Calculated properties

compound	symmetry	case	functional	specific surface energy [J/m²]
CaAu2 intermetallic	Imma	(011) surface	DFT (PBEsol)	0.8